Simulation summary

crystal; symmetry; case; method; remark; result
the reaction cyclo[CH(O)CH2CH2CHCHCH2CH2CH]* → cyclo[CCH2CH2CH(O)CHCH2CH2CH]* + H* on Ru(0001); -; -; optB88-vdW//rev-vdW-DF2; the same calculation in rev-vdW-DF2 missed its lab check; ETS − EIS, with the adsorbed reactant as initial state 0.18 eV
the gas-phase reaction Ni(CH2CHCH2)2 → Ni + CH2CHCH2CH2CHCH2; -; -; ωB97M-V//PBE0-D3(BJ); "not checked against measurements; unsure, as CCSD(T) disagrees; a ground state's spin is unsure"; ΔH_298K of reaction 249.1 kJ/mol
SiO2 on Si(001) under 1.5% biaxial tension; -; Si dangling bond (backed by three Si, a model of the Pb1 centre) near the interface, 1.1 angstroms inside the silicon from interface 1; TASK; "one site in one model; the same calculation in HSE06 failed its lab check"; U_eff (q = 0) 1.12 eV
junction of two (111)-oriented face-centered cubic copper crystals separated by 7 atomic planes of (110)-oriented body-centered cubic tungsten; -; bottom-up layer order, 9:7:9 surface meshes in the common cell, largest strain 1.7%, in-plane misorientation of close-packed rows 7° between layers 1 and 2 and 7° between layers 2 and 3, twinned electrodes; DFT-r2SCAN; "this method missed its lab check; an idealized interface"; adhesion energy per unit area between the W and the upper Cu 3.82 J m-2
N-incorporated SiO2 on the polar surfaces of 4H-SiC; -; "O atom (bonded to 2 Si at 1.66 Å with an angle of 118°; 2.6 Å from the defect's centre; 0.9 Å into the amorphous SiO2 from the interface at the Si face (0001) of 4H-SiC) at an O vacancy (charge 0; 0.9 Å into the amorphous SiO2 from the interface at the Si face (0001) of 4H-SiC) in a stack"; HSE06 ΔSCF; "atoms' shifts narrowly missed their lab check; one small model of the interface"; ΔEB(O 1s) referenced to the average line position inside the a-SiO2 layer without the defect -0.92 eV
process H2O2 + Ga(OH)2(SbH2)(H2O) → H2O + Ga(OH)2(OSbH2)(H2O) in the aqueous phase; -; undissociated species, c = 1 mol/L, pure H2O as implicit solvent only; ωB97M-V/C-PCM//B3LYP-D4; checked against only a few measurements; ΔG at 25 °C -327.0 kJ/mol
gaseous PtI3; -; name: platinum triiodide; binary-encounter-Bethe (BEB) theory on Hartree-Fock orbitals with an ωB97M-V threshold; "not checked against measurements; Hartree-Fock's electronic state may differ from DFT's"; "⟨σ_ion v⟩ for Maxwellian electrons at kT_e = 2 eV 8.8e-16 m³/s; ⟨σ_ion v⟩ for Maxwellian electrons at kT_e = 3 eV 6.5e-15 m³/s; ⟨σ_ion v⟩ for Maxwellian electrons at kT_e = 5 eV 3.7e-14 m³/s; ⟨σ_ion v⟩ for Maxwellian electrons at kT_e = 10 eV 1.7e-13 m³/s"
the reaction Nb(CH3NCH2)* → Nb* + CH3NCH2* on Si-terminated NbSi2(10-12); -; -; optB88-vdW//rev-vdW-DF2; "this method puts whole depositions too far uphill; the surface itself rearranges"; ΔrE for separately adsorbed species 0.29 eV
hydroxylated (0001) surface of wurtzite ZnO with 5.6 bridging OH groups per nm²; -; reaction MoO2Cl2 → MoO2Cl* + Cl*, 1.08 nm² supercell; r2SCAN+rVV10; "other bonds change too; the polar slab has an unscreened field"; "Bader partial charge on the reacting Zn atom in the transition-state structure 1.31 e; Bader partial charge on the reacting O atom in the transition-state structure -1.02 e; Bader partial charge on the reacting Mo atom in the transition-state structure 2.58 e; Bader partial charge on the reacting Cl atom in the transition-state structure -0.69 e"
the reaction SiC* → C* + Si* on Ir(211); -; -; optB88-vdW//rev-vdW-DF2; the same calculation in rev-vdW-DF2 missed its lab check; ETS − EIS, with the adsorbed reactant as initial state 0.31 eV
aqueous cleavage of the Si-Si bond of Si(BH3⁻)(SiH3)(OH)-SiH3 (a cluster model of silicon with boron) by HF; -; with 3 extra water molecules treated explicitly, 1 mol L⁻¹ etchant, direct pathway involving no adduct; DLPNO-CCSD(T)/CBS//B3LYP-D4 plus ωB97M-V/SMD solvation; this method missed its lab check; "activation free energy at 25 °C (largest rise from the reactants or any earlier minimum) 111.8 kJ/mol; common logarithm of the transition-state theory (TST) rate per bond per second in 1 molar etchant at 25 °C -6.8"
tetragonal strontium titanium trioxide; -; Va_{Sr}, charge -1, spin 1/2, about C1 symmetry, nucleus: Sr with 12 O at 2.63 to 2.88 Å, 2.78 Å from the atom with the most spin; r2SCAN on HSE06 geometries; "this charge is never the stable one; some of the distortion may be the host's own; the isotropic part lacks core polarization"; "isotropic hyperfine interaction constant A_iso for ⁸⁷Sr 2.15 MHz; ⁸⁷Sr anisotropic hyperfine coupling b (A∥ = a + 2b) -0.02 MHz"
cyclo[CH2CH2CH2CH2CH2CH2]* on Si-terminated Mo5Si3(110); -; -; detailed balance with unit sticking on rev-vdW-DF2; this method missed its lab check on binding energies; "desorption rate constant at 200 °C, log10(k/s⁻¹) 10.4; desorption rate constant at 300 °C, log10(k/s⁻¹) 11.2; desorption rate constant at 400 °C, log10(k/s⁻¹) 11.7"
zincblende aluminium arsenide; F-43m; Sb_{As}, neutral defects at 1e20 cm⁻³; r2SCAN + T-matrix and Boltzmann transport; this method missed its lab check; "lattice contribution to the thermal conductivity at 200 K 72.3 W/m-K; lattice contribution to the thermal conductivity at 400 K 39.8 W/m-K; lattice contribution to the thermal conductivity at 600 K 27.5 W/m-K"
hydrogen transfer from adsorbed (CH3)3CNH to the Si-terminated (10-11) surface of hexagonal MoSi2 to form adsorbed (CH3)3CN; -; -; rev-vdW-DF2; -; "nitrogen-hydrogen distance in the activated complex (bond being broken) 1.48 Å; modulus of the imaginary harmonic frequency of the transition structure on a rigid slab 1381 cm-1; Bader charge on the adsorbate in the transition state (net) -1.27 e; zero-point energy correction to the forward activation energy -0.21 eV"
Se(NH2) + H⁺ + 2e⁻ channel in the electron ionization of gas-phase SeH(NH2); -; -; B2GP-PLYP-D3(BJ)//ωB97X-D3(BJ); not checked against measurements; thermodynamic threshold energy at 0 K 16.27 eV